First-principles data

According to DFT-HSE06, a Sc-for-Ir substitution (Sc_{Ir}) in IrSn₂ (Fm3̄m) (1 in 8) has a DOS within ~0.4 eV of E_F of 0.355 states/eV per atom.
According to N12, CuIn₂S₂Se₂ (C2) has a DOS within ~0.4 eV of E_F of 0.665 states/eV per atom.